Simulation summary

| Formula | System | Functional | Remark | Shortest adsorbate–surface H–Ti distance [Å] | Largest change in Si–H bond distance upon adsorption [Å] | Largest Δr(Si–Si) upon adsorption [Å] |
|---|---|---|---|---|---|---|
| Si₂H₆ on the unhydroxylated, clean rutile TiO₂(110) slab | molecularly adsorbed at 0.87 per nm² | r2SCAN+rVV10 | at best metastable, as a reacted form is lower in r2SCAN+rVV10 | 2.24 | 0.011 | -0.003 |